Q: What does rev-vdW-DF2 give for PtTa₂S₆ [C2/m]?
A: The volume is 19.3 Å³ per atom.

Q: What does HSE06 give for a (100)-oriented film of FePt₂Ni₈ (thickness: approx. 12 Å, indexing: ordered cell)?
A: The theoretical band gap is 0.00 eV.

Q: What does r2SCAN give for a neutral Ga vacancy in Co2Ga2Sn [P-3m1] (30-atom cell)?
A: The density of states within about 0.4 eV of the Fermi level is 0.723 states/eV per atom and the spin polarisation near the Fermi level is -32.92 %.

Q: What does PBEsol give for the S_Br defect (3-fold site) in NaIBr₃ [P-1] (1 out of 18)?
A: The lattice constant a is 6.077 Å, the lattice constant b is 7.173 Å, the lattice constant c is 8.604 Å, the mean distance from the doped site to its nearest neighbour is 2.376 Å and the change in volume per atom is -2.022 %.

Q: What does r2SCAN give for the Scᵢ⁰ defect in ScAg₈ [I4/mmm] (supercell size: 27 atoms, chemical potential limit: Ag-rich)?
A: The defect formation energy is 4.43 eV.

Q: What does rVV10 give for Hf2Zr2TaS10 [P-3m1]?
A: The density of states within about 0.4 eV of the Fermi level is 0.233 states/eV per atom.

Task: estimate the HSE06 result for the V_S⁰ defect (site 2 of 3) in CdZn₅S₃Se₃ [R3] (simulation box of 24 atoms).
Answer: theoretical widest gap near the Fermi level 2.332 eV and theoretical gap between filled and empty levels 2.332 eV

Q: What does PBEsol give for the (010) surface of Sr6SeTe5 [C2/m] (13.9 Å film)?
A: The electron affinity is 2.85 eV.

Task: estimate the r2SCAN result for CsRbAg₆Te₄ [C2/m].
Answer: mean electron mass 0.69 electron masses

Task: estimate the SOGGA result for the Co_Rh defect in Rh₂In₉ [P2₁/c] (1 out of 8) (remark: doubtful: it includes the strain energy of another functional's geometry).
Answer: substitution energy 1.19 eV

Task: estimate the LDA result for the Al_La⁰ defect in LaRuPd₂Al₄ [R-3m] (32-site supercell, all Δμ = 0 relative to the elemental phases) (remark: doubtful: it includes the strain energy of another functional's geometry).
Answer: defect formation energy 3.08 eV

Task: estimate the PET-OMat-S (machine-learned potential) result for PdAu₂Al₆ [Immm] (remark: without LO-TO splitting).
Answer: top optical phonon 283 cm⁻¹